We ran r2SCAN on chlorine hopping between interstitial positions in CW (space group P-6m2) (in its stable configuration Cl displaces C and occupies its site, at the highest-energy transition state for 3D diffusion, Cl coordinated by 4 C and 4 W) and found that its ħω of Cl (softer of two modes perpendicular to the path, fixed host) is 60 meV and its ħω of Cl (stiffer of two modes perpendicular to the path, fixed host) is 78 meV.

We ran r2SCAN on interstitial Cl in Ta2AlC (space group P63/mmc) (most stable site, Cl next to 2 Ta and 3 Al) and found that its smallest ħω of the three localized Cl modes in a rigid host lattice is 28 meV, its Cl vibrational energy ħω (middle of three modes, frozen host lattice) is 28 meV and its energy of the highest of the three local vibrational modes of Cl in a frozen host lattice is 56 meV.